Calculated properties

1. gas-phase reaction P(nPr)Cl2 → PCl2 + nPr: a collision-limit estimate on CCSD(T)//PBE0-D3(BJ) (remark: not checked against measurements) log10 of an upper bound on the high-pressure rate constant in s⁻¹ at 200 °C -12.0, log10 of an upper bound on the high-pressure rate constant in s⁻¹ at 300 °C -6.4, log10 of an upper bound on the high-pressure rate constant in s⁻¹ at 400 °C -2.5
2. one Li atom on free-standing monolayer 1H-MoSe2 with two Se vacancies, one in each face and as close as they can be: r2SCAN+rVV10 (remark: this method missed its lab check) binding energy at the most stable site, relative to the free atom (positive = bound) 2.45 eV, energy at the penetration transition state, referenced to the free atom 1.30 eV, energy relative to bulk Li at its deepest site -0.83 eV, energy of the penetration transition state referenced to bulk Li 2.92 eV, energy at the global minimum site vs. adatom on the pristine sheet -0.86 eV, transition-state energy of through-layer migration, adatom on the pristine layer as reference 2.89 eV
3. amorphous-phase InGaZnO4, In atom (bonded to 5 O; 3.08 Å from the defect) at interstitial H (charge -1; as H on metal; nearest metals Zn at 1.6 Å, Ga at 1.8 Å, Ga at 2.7 Å, In at 3.1 Å and Ga at 3.3 Å): r2SCAN (remark: not checked against measurements; a learned potential made the glass; usually not the lowest form at this charge; without the cell's charged background, about 0.2 eV higher per unit of positive charge; with the core hole its sign may differ) In 1s XPS binding energy shift (initial-state approximation) referenced to the mean of all In sites in the defect-free film 0.02 eV, initial-state In 1s core-level binding energy shift relative to the same atom in the defect-free structure -0.37 eV
4. O vacancy near the amorphous SiO2/amorphous InGaZnO4 interface (model 2), 5.4 Å into the amorphous SiO2 from interface 1, total charge 0, reaction: Si-Si + NH3 → Si-NH2 + H-Si: HSE06 + transition-state theory with a kT/h prefactor (remark: one path at one site in one model; not checked against measurements) log10 of the ZPE-corrected forward rate constant in s⁻¹ at 125 °C -17.5, log10 of the ZPE-corrected forward rate constant in s⁻¹ at 400 °C -4.9, common logarithm of the zero-point-corrected back-reaction rate in s⁻¹ at 125 °C -10.6, common logarithm of the zero-point-corrected back-reaction rate in s⁻¹ at 400 °C -0.7
5. wurtzite ZnO doped with Ge (4.17% of cation sites), charge-compensated by cation vacancies (4.17% of cation sites), zero stress, one Zn44Ge2O48 special quasirandom structure (SQS): PBEsol (remark: not checked against measurements) lattice parameter a 3.230 Å, cell parameter c 5.206 Å
6. bilayer of GaSe-type In2SSe (S-In-In-Se from the bottom) on InSe in AbbA BccB stacking, stacking written from the bottom layer up, anion sites capitalized, lattice mismatch fully accommodated by strain: rev-vdW-DF2 (remark: not checked against measurements; sensitive to the choice of valence shells) interlayer distance between facing atomic planes 2.955 Å
7. ordered Hf0.5Zr0.5O2 (Pc, #7), Ge_Hf center, polar orthorhombic phase, Hf and Zr in alternate (001) planes, charge -2, atom: Ge with 5 O at 1.96 to 2.54 Å, part of the defect: r2SCAN ground-state Bader charge of Ge 1.41 e
8. Si-doped GaN (P63mc, 6.25% of N sites substituted, 2.7×10²¹ cm⁻³), regularly spaced neutral dopants, constrained to the pristine r2SCAN cell, no SO coupling: TASK on r2SCAN geometries (remark: not checked against measurements; one dopant per cell can't show mixed charge states) host-band free-carrier count per dopant 0.00